First-principles data

Compound, Symmetry, System, Functional, Remark, Formation energy E_f [eV]
monoclinic NbPt5Cu2, C2/m, "Nb_Pt (q = 0) center (next to 4 Nb and 8 Pt), 32 atoms per supercell, pure elements as reference", DFT (r2SCAN), -, -0.35
Sc2InN3, C2/c, "neutral In-on-Sc antisite (site 2 of 2), 36-atom cell, from the pure elements", PET-OMat-S (machine-learned potential), -, 4.61
trigonal Al3PAsSb, P3m1, "v_As (q = 0) center (site 1 of 2), 48 atoms per supercell, pure elements as reference", PBEsol+D3(BJ), doubtful: it includes the strain energy of another functional's geometry, 3.98
MnAsS4, -, "As_S (q = 0) center (next to 1 As and 2 Mn) in a sheet, 36 atoms per supercell, pure elements as reference", DFT (PBEsol), -, 1.34
triclinic Sn2Si4C3Ge3, P1, "v_C (q = 0) center (next to 3 Si and 1 Sn), 24 atoms per supercell, pure elements as reference", DFT (r2SCAN), -, 0.38
tetragonal CaPb4S5, I4/m, "v_S (q = 0) center (next to 2 Ca and 4 Pb), 40 atoms per supercell, pure elements as reference", DFT (LDA), -, 3.01
monoclinic Ta2Nb4C3, Cm, "v_Nb (q = 0) center (site 1 of 4), 27 atoms per supercell, pure elements as reference", hybrid DFT (HSE06), doubtful: it includes the strain energy of another functional's geometry, 5.52
monoclinic La3YNi8, Cm, "v_Ni (q = 0) center (site 4 of 4), 36 atoms per supercell, pure elements as reference", PET-OMat-S (machine-learned potential), -, 1.49
hexagonal Zn7Al, P-6m2, "v_Zn (q = 0) center (site 2 of 3), in the zinc-rich limit, using a cell of 48 atoms", hybrid DFT (HSE06), doubtful: it includes the strain energy of another functional's geometry, 0.38
hexagonal HfZrSnN, P-6m2, "Zr_Hf (q = 0) center, 32 atoms per supercell, pure elements as reference", DFT (r2SCAN), -, -0.27
trigonal Pb6S2Se3Te, P-3m1, "v_S (q = 0) center, 36 atoms per supercell, pure elements as reference", hybrid DFT (HSE06), -, 2.22
CaCuF6, R-3, "neutral H interstitial, 32-atom cell, from the pure elements", PET-OMat-S (machine-learned potential), -, -2.43
monoclinic GaAl3N3P, Cm, "v_Ga (q = 0) center (next to 4 N), 32 atoms per supercell, pure elements as reference", DFT (PBEsol), -, 5.65
trigonal Cd3Zn3SeTe5, P3m1, "Te_Zn (q = 0) center (next to 1 Se and 3 Te), 36 atoms per supercell, pure elements as reference", PET-OMat-S+D3(BJ) (machine-learned potential), -, 2.34
monoclinic Mg2Cd2ZnTe5, Cm, "Mg_Zn (q = 0) center, 40 atoms per supercell, pure elements as reference", DFT (r2SCAN), -, -1.11
rhombohedral In3AlP4, R-3m, "H_i (q = 0) center, 32 atoms per supercell, pure elements as reference", DFT (r2SCAN), -, 0.13